DFT results

At the HSE06 hybrid DFT level, a complex of one oxygen vacancy and 2 fluorine atoms near the interface of orthorhombic-phase HfO₂(100) on amorphous SiO₂ (orthorhombic HfO₂ side, distance to interface 1 = 0.7 Å) (remark: one site in one model; not checked against measurements) shows a binding energy (positive if bound) relative to 2 separate atoms of interstitial F 4.6 Å into the orthorhombic HfO2 (Fermi level at the CBM of orthorhombic HfO2) of 1.32 eV.